Computed values

the reaction SiIN(C(CH3)(NCH3))(CH3)* → Me-amd* + SiI* on Ni-terminated δ-Ni2Si(100) (axes b < a < c) (Me-amd: N,N'-dimethylacetamidinate) was studied in optB88-vdW//rev-vdW-DF2 (remark: not checked against measurements; an adsorbate has partly split; a bond is so stretched that an adsorbate may be little more than its pieces), where its reaction energy (each species adsorbed separately) equals 0.21 eV.
The reaction O-H* + Mo(NMe2)4 → O-Mo(NMe2)3* + HNMe2 (Mo(NMe2)4 = tetrakis(dimethylamido)molybdenum) on amorphous MoO3, OH coverage 4.1 nm⁻² (native MoOx model) (1.46 nm² surface unit cell) was studied in HSE06-D3(BJ)//r2SCAN+rVV10 (remark: not checked against measurements; its electronic state is in doubt; one patch of a glass that a learned potential made), where its reaction energy (from the separated reactants to the separated products) equals -2.85 eV.
The reaction Cl* + H* → HCl(g) (recombinative desorption) at the two atoms of one dimer (Si-Cl and C-H) on otherwise hydrogen-covered silicon (001)-(2×1) surface (surface cell area 2.36 nm²) was studied in RPBE//r2SCAN+rVV10 (remark: not checked against measurements), where its reaction energy (to the separated products) equals 2.70 eV, its reaction energy (to the adsorbed products, before desorption) equals 2.64 eV and its desorption energy of the gaseous product equals 0.06 eV.
the reaction Ta(N(CH3)2)2* → Ta(N(CH3)2)* + N(CH3)2* on N-terminated ε-TaN(10-11) was studied in optB88-vdW//rev-vdW-DF2 (remark: this method puts whole depositions too far uphill), where its reaction energy (each species adsorbed separately) equals 0.12 eV.
breakdown of Ru(PF2)2(PF3)2 already adsorbed on ruthenium (0001) into Ru(PF2)2(PF3)* and PF3* was studied in rev-vdW-DF2 (remark: this method puts whole depositions too far uphill; a ligand is bound by another atom than usual), where its reaction energy (each species adsorbed separately) equals -0.35 eV.
the surface reaction Al(CH3)3(ads) + RhCl3(ads) → Al(CH3)3Cl(ads) + RhCl2(ads) on Al/Rh-terminated RhAl(110) was studied in rev-vdW-DF2 (remark: this method puts whole depositions too far uphill; a pose with a barely broken bond is lower), where its reaction energy (each species adsorbed separately) equals -0.42 eV.
The etch step COF2(g) → COF (on 1 Mg and 1 O) + F (on 2 Mg) (COF2 breaking its C-F bond) on bare (100) surface of MgO (1.41 nm² supercell) was studied in HSE06-D3(BJ)//r2SCAN+rVV10 (remark: not checked against measurements; the product is barely a minimum), where its reaction energy (from the separated reactants to the product) equals -0.73 eV.
the reaction Al(CH3CH(CH2)CH3)3* + Ti(CH3)Cl3* → Al(CH3CH(CH2)CH3)3Cl* + Ti(CH3)Cl2* on Al-terminated γ-TiAl(110) was studied in RPBE//rev-vdW-DF2 (remark: this method puts whole depositions too far uphill; may include the slab's own magnetism), where its reaction energy (each species adsorbed separately) equals -0.03 eV.
Within optB88-vdW//rev-vdW-DF2, the reaction CH2CO* → CH2* + CO* on Mo(321) (remark: not checked against measurements) is found to have a reaction energy (each species adsorbed separately) of -0.02 eV.
Within r2SCAN+rVV10, the etch step (*N)2Si(OH)2 + H2O(g) → (*N)Si(OH)3 + *NH (H2O breaking the Si-N back bond; once the site has reacted with 1 H2O) on amorphous Si3N4 with 4.3 NH2 and 4.3 NH per nm² (at the Si that starts bonded to O at 1.63, O at 1.66, N at 1.75 and N at 1.79 Å, whose 1.75 Å bond breaks, 1.16 nm² cell) (remark: not checked against measurements; its edge-sharing tetrahedra may be unusually reactive; one patch of a glass that a learned potential made; one site of one small amorphous model; the surface is metastable, as it has a lower form) is found to have a reaction energy (from the separated reactants to the product) of 0.05 eV.
The reaction Al-N + H2O → Al-OH + H-N of one molecule with one Al-N bond in amorphous AlN (mean over 2 typical bonds) was studied in r2SCAN on r2SCAN+rVV10 geometries (remark: the same calculation in r2SCAN+rVV10 missed its lab check on reaction energies; a learned potential made the glass; the search is unsure in glasses with a metal; many such bonds gave no path; at some sites the attacked bond doesn't fully break), where its reaction energy (from the free gas and the empty glass, negative if favourable) equals 1.13 eV.
Within RPBE//rev-vdW-DF2, the surface reaction Co(TMEDA)Cl2(ads) + AlH(CH3)2(ads) → Co(TMEDA)Cl(ads) + AlH(CH3)2Cl(ads) on CoAl(110) with Al/Co termination (tmeda: tetramethylethylenediamine) (remark: this method puts whole depositions too far uphill; may include the slab's own magnetism) is found to have a reaction energy (each species adsorbed separately) of -0.34 eV.
Within r2SCAN+rVV10//rev-vdW-DF2, the decomposition of surface-bound CH3C(C)CH3 to surface-bound CH3C(C)CH2 and hydrogen adatom on W(110) (remark: not checked against measurements) is found to have a reaction energy (each species adsorbed separately) of -0.88 eV.
Within optB88-vdW//r2SCAN+rVV10, the reaction BuSH → SBu* + H* (by S-H scission, opening one of the surface's Si-O bonds; BuSH = butanethiol) on amorphous SiO2 with 4.1 Si-CH3 per nm² (1.45 nm² cell) (remark: not checked against measurements; may include the release of crowding strain; one patch of a glass that a learned potential made; the slab may have a lower form) is found to have a reaction energy (from the separated reactants to the adsorbed products) of -0.27 eV.
the reaction cyclo[CCHCHCHCH]* → cyclo[CCCHCHCH]* + H* on Mo/Si-terminated tetragonal MoSi2(110) was studied in optB88-vdW//rev-vdW-DF2 (remark: not checked against measurements), where its reaction energy (each species adsorbed separately) equals -0.56 eV.
the reaction Mo(N(CH3)2)* → Mo* + N(CH3)2* on Mo/N-terminated β-Mo2N(001) was studied in RPBE//rev-vdW-DF2 (remark: this method puts whole depositions too far uphill), where its reaction energy (each species adsorbed separately) equals 0.64 eV.
Within RPBE//rev-vdW-DF2, the reaction Al(CH3)2ClI* → Al(CH3)2I* + Cl* on Al-terminated Al3Ti(110) (remark: this method puts whole depositions too far uphill; an adsorbate has partly split) is found to have a reaction energy (each species adsorbed separately) of 0.20 eV.
The reaction Hf(NMe2)4 → HfC8H24N4(H)* (in which the surface's O-H bond parts, with what it took from the surface in brackets; Hf(NMe2)4 = tetrakis(dimethylamido)hafnium) at a full inhibitor layer of 1,3-dimethylimidazol-2-ylidene (bound by IMe + H* → C5H9N2*; 0.8 per nm²) on amorphous HfO2 with 6.7 OH per nm² (1.19 nm² cell) was studied in r2SCAN+rVV10 (remark: not checked against measurements; one patch of a glass that a learned potential made; other bonds change too), where its reaction energy (from the separated reactants to the adsorbed products) equals -2.46 eV.
Within RPBE//rev-vdW-DF2, CH2CN* → CHCN* + H* on the Si-terminated NiSi2(111) surface (remark: not checked against measurements) is found to have a reaction energy (each species adsorbed separately) of 0.39 eV.
Within r2SCAN+rVV10//rev-vdW-DF2, the reaction Nb(CH3)3Cl* → Nb(CH3)3* + Cl* on Si-terminated NbSi2(10-12) (remark: this method puts whole depositions too far uphill; the surface itself rearranges) is found to have a reaction energy (each species adsorbed separately) of -0.60 eV.
Within r2SCAN+rVV10, the reaction MoO2Cl2 → MoOCl2* + O* on adsorbate-free (111) surface of CoSi2 whose outermost trilayer is Si-Co-Si (1.10 nm² surface unit cell) (remark: not checked against measurements; other bonds change too) is found to have a reaction energy (from the separated reactants to the adsorbed products) of -2.94 eV.
Within rev-vdW-DF2//r2SCAN+rVV10, the reaction OH* + aniline → NHPh* + H2O on a-Al2O3 with an OH site density of 7.2 sites/nm² (1.11 nm² surface unit cell) (remark: not checked against measurements; one patch of a glass that a learned potential made; the slab has a lower form) is found to have a reaction energy (from the separated reactants to the adsorbed products) of -0.26 eV, a reaction energy (from the separated reactants to the separated products) of 0.31 eV and a desorption energy of the gaseous product of 0.57 eV.
Within ωB97M-V//r2SCAN+rVV10, the reaction O-H* + HfCl4 → O-HfCl3* + HCl (first ligand exchange) on amorphous InGaZnO4 surface bearing 6.9 OH groups per nm² (surface cell area 1.16 nm²) (remark: not checked against measurements; one patch of a glass that a learned potential made) is found to have a reaction energy (from the separated reactants to the separated products) of -1.51 eV, a reaction energy (from the separated reactants to the adsorbed products, before desorption) of -1.94 eV and a desorption energy of the gaseous product of 0.43 eV.
the CH3C(CH)C(CH2)CH3* ⟶ CH3C(C)C(CH2)CH3* + H* dissociation on the mixed Ru/Si-terminated (110) facet of RuSi (CsCl type) was studied in rev-vdW-DF2 (remark: not checked against measurements), where its reaction energy (each species adsorbed separately) equals 0.23 eV.